Computed values

MgV2O5 [Cmcm], (011) surface
functional: r²SCAN+rVV10
workfunction: 5.28 eV

La2Rh2Sn [C2/c], (010) surface
functional: DFT-r2SCAN
workfunction: 3.32 eV

Pm₃Nb₂N₆ (103) [I4/mmm, tetragonal]
functional: DFT-r2SCAN
workfunction: 3.21 eV

Tm₂MgGe₂ (310) [P4/mbm, tetragonal]
functional: DFT-r2SCAN
workfunction: 3.72 eV

Ba₆Bi₃O₂ (001) [I4/mmm, tetragonal]
functional: r²SCAN+rVV10
workfunction: 3.30 eV

Sr₂CuGa₃ (110) [Fmmm, orthorhombic]
functional: DFT-r2SCAN
workfunction: 3.50 eV

Ba₃ZnAl₄ (120) [Pmmn, orthorhombic]
functional: DFT-r2SCAN
workfunction: 1.76 eV

LaPd₂Sb₂ (103) [P4/nmm, tetragonal]
functional: DFT-r2SCAN
workfunction: 4.13 eV

HfZr₄O (301) [C2/c, monoclinic]
functional: DFT-r2SCAN
workfunction: 3.12 eV

Nd₂IrAg (10-1) [P2₁/m, monoclinic]
functional: DFT-r2SCAN
workfunction: 3.20 eV

L10 MnPd (101)
functional: DFT-r2SCAN
workfunction: 4.67 eV

Sr₂Au₅Zn₅ (111) [Pmmm, orthorhombic]
functional: DFT-r2SCAN
workfunction: 3.94 eV

V5Si3 [I4/mcm], (112) surface
functional: DFT-r2SCAN
workfunction: 3.97 eV

Pd2In3 [P-3m1], (01-12) surface
functional: DFT-r2SCAN
workfunction: 4.52 eV

Cu₆Ag (112) [Immm, orthorhombic]
functional: DFT-r2SCAN
workfunction: 4.51 eV

Th₃In₂C (210) [P4₁32, cubic]
functional: DFT-r2SCAN
workfunction: 3.06 eV